DFT results

With HSE06 with spin–orbit coupling, we obtain for Zr2N2Se [P63/mmc] a undoped carriers of each sign (600 K) of 7.6e+14 per cm³ and a undoped carriers of each sign (900 K) of 6e+16 per cm³.
Calculations on Ga2AlTe3 [C2/m] with r2SCAN+rVV10 yield a rms displacement along one axis at 298 K (Ga) of 0.128 Å, a rms displacement along one axis at 298 K (Al) of 0.123 Å and a rms displacement along one axis at 298 K (Te) of 0.124 Å.
Calculations on monoclinic Mg₂HgTe₃ [Cc, #9] with DFT-r2SCAN (remark: signs depend on the cell's orientation) yield a second-harmonic coefficient (d33) of -65.3 pm/V, a second-harmonic coefficient (d12) of -39.4 pm/V, a second-harmonic coefficient (d11) of 38.1 pm/V, a second-harmonic coefficient (d32) of 28.3 pm/V, a second-harmonic coefficient (d31) of 26.9 pm/V and a second-harmonic coefficient (d13) of 1.20 pm/V.
Calculations on valence-band holes in cadmium germanium phosphide chalcopyrite with r2SCAN with spin–orbit coupling yield a highest power factor over relaxation time (with a coefficient of at least 100 microvolt per K, 300 K) of 8.9 ×10¹⁰ W/(m K² s).